With DFT-PBEsol, we obtain for a neutral Ti vacancy (12-fold site) in TiW [R3] (32-atom cell) (remark: doubtful: the average over energy may be far from the value at the Fermi level itself, and can even change the other way) a density of states N(E) averaged over approximately EF ± 0.4 eV of 1.045 states/eV per atom.
With EV93, we obtain for a neutral C interstitial (C(i)) in Ca2Zn3Ga4Sn [No. 115] (30-atom cell) a density of states N(E) averaged over approximately EF ± 0.4 eV of 0.284 states/eV per atom.
With DFT-HSE06, we obtain for a neutral Cu vacancy (V(Cu)) (site 1 of 4) in HfCu8In3 [No. 156] (36-atom cell) a density of states N(E) averaged over approximately EF ± 0.4 eV of 0.256 states/eV per atom.
Calculations on Ni6BSi2 [No. 157] with DFT-r2SCAN yield a density of states N(E) averaged over approximately EF ± 0.4 eV of 0.462 states/eV per atom.
Calculations on neutral Bi on the Cd site (Bi(Cd)) (site 2 of 2) in CdBiSb [No. 1] (36-atom cell) with DFT-HSE06 yield a density of states N(E) averaged over approximately EF ± 0.4 eV of 0.357 states/eV per atom.
Calculations on Ta7Se12 [No. 12] with rev-vdW-DF2 yield a density of states N(E) averaged over approximately EF ± 0.4 eV of 0.505 states/eV per atom.
Calculations on a neutral O interstitial (O(i)) in Pd6AgSb [No. 123] (32-atom cell) with DFT-PBEsol yield a density of states N(E) averaged over approximately EF ± 0.4 eV of 0.732 states/eV per atom.
With DFT (LDA), we obtain for Ir5AuZn6 [No. 71] a density of states N(E) averaged over approximately EF ± 0.4 eV of 0.542 states/eV per atom.
With r2SCAN+SOC, we obtain for Sb-site Bi (Bi(Sb)) (site 2 of 4) in In3Ga2PSb4 [No. 160] (1 in 16) a density of states N(E) averaged over approximately EF ± 0.4 eV of 0.075 states/eV per atom.
With DFT-HSE06, we obtain for Sc-site Hf (Hf(Sc)) (site 2 of 3) in Sc8C5 [No. 12] (1 in 16) a density of states N(E) averaged over approximately EF ± 0.4 eV of 0.396 states/eV per atom.
With DFT-HSE06, we obtain for a neutral Pb vacancy (V(Pb)) in Y5NiPb3 [No. 193] (36-atom cell) a density of states N(E) averaged over approximately EF ± 0.4 eV of 0.574 states/eV per atom.
Calculations on Cu3NiO4 [No. 69] with DFT-r2SCAN yield a density of states N(E) averaged over approximately EF ± 0.4 eV of 0.227 states/eV per atom, a DOS spin polarization near EF of -0.05 %, a maximum site-projected spin moment of 0.642 Bohr magnetons and an energy of mixing ΔE_mix (reference states: CuO and NiO, both in space group P42/mmc) of -35.95 meV per atom.
Calculations on In-site Mg (Mg(In)) (2-fold site) in In2SnBi2 [No. 12] (1 in 12) with BEEF-vdW (remark: doubtful) yield a density of states N(E) averaged over approximately EF ± 0.4 eV of 0.460 states/eV per atom.
Calculations on Ti4TaGe3 [I4/mcm] with r2SCAN+SOC yield a density of states N(E) averaged over approximately EF ± 0.4 eV of 0.750 states/eV per atom.
With DFT-HSE06, we obtain for Se-site S (S(Se)) (site 1 of 2) in La8As3PSe4 [No. 166] (1 in 8) a density of states N(E) averaged over approximately EF ± 0.4 eV of 0.341 states/eV per atom.
Calculations on Ti3PtO [No. 140] with DFT-HSE06 yield a density of states N(E) averaged over approximately EF ± 0.4 eV of 0.678 states/eV per atom.
Calculations on a neutral Cu vacancy (next to 8 Ag and 4 Cu) in Ag5Cu3 [Cm] (32-atom cell) with r2SCAN+rVV10 yield a density of states N(E) averaged over approximately EF ± 0.4 eV of 0.272 states/eV per atom.
With DFT-r2SCAN, we obtain for a neutral B interstitial (B(i)) in Y3GeTe2 [No. 164] (24-atom cell) a density of states N(E) averaged over approximately EF ± 0.4 eV of 0.351 states/eV per atom.
With r2SCAN+SOC, we obtain for a neutral Al-on-Cu antisite in HfTiCo2Cu2Al2 [P-4m2] (32-atom cell) a density of states N(E) averaged over approximately EF ± 0.4 eV of 0.633 states/eV per atom.
Calculations on NiCu5Al2 [No. 123] with DFT-r2SCAN yield a density of states N(E) averaged over approximately EF ± 0.4 eV of 0.359 states/eV per atom.
With optB88-vdW, we obtain for V substituting for Pd in PdAl [P213] (12.5% V) a density of states N(E) averaged over approximately EF ± 0.4 eV of 0.381 states/eV per atom, a DOS spin polarization near EF of 14.92 %, a total magnetization of the cell of 3.011 Bohr magnetons and a maximum site-projected spin moment of 2.168 Bohr magnetons.
Calculations on a 2D sheet of WReSe4 with optB88-vdW yield a density of states N(E) averaged over approximately EF ± 0.4 eV of 0.375 states/eV per atom.
With PBEsol+SOC, we obtain for Ni-site Ag (Ag(Ni)) (next to 4 Mn, 4 Ni and 4 Pt) in Mn3Co2Pt3Ni4 [No. 99] (25% Ag) a density of states N(E) averaged over approximately EF ± 0.4 eV of 1.083 states/eV per atom, a total magnetization of the cell of 16.14 Bohr magnetons, a maximum site-projected spin moment of 3.741 Bohr magnetons and a maximum absolute m_orb over all atomic sites of 0.057 Bohr magnetons.
With DFT-HSE06, we obtain for a neutral O interstitial in HfRh6Ga [P4/mmm] (32-atom cell) a density of states N(E) averaged over approximately EF ± 0.4 eV of 0.433 states/eV per atom.